Formula, Symmetry, Method, Remark, Result
monoclinic C14H20CuF12N2O2, "P2/c, #13", r2SCAN+D3(BJ), without LO-TO splitting, top optical phonon 3465 cm-1
hexagonal AlIn5N5As, "P-6m2, #187", r2SCAN+D3(BJ), -, volume 16.7 Å³/atom